Calculated properties

We ran r2SCAN meta-GGA on monoclinic Ti₆SiC₂N₂ (space group C2/m) and found that its average nearest-neighbor distance around C (CN = 6) is 2.177 Å and its average nearest-neighbor distance around Si (CN = 6) is 2.386 Å. We ran r2SCAN meta-GGA on monoclinic Ta₂Zr₄C₅ (space group C2/m) and found that its average nearest-neighbor distance around C (CN = 6) is 2.292 Å. We ran r2SCAN meta-GGA on monoclinic V₆BC₃ (space group C2/m) and found that its average nearest-neighbor distance around C (CN = 6) is 2.114 Å and its average nearest-neighbor distance around B (CN = 6) is 2.047 Å.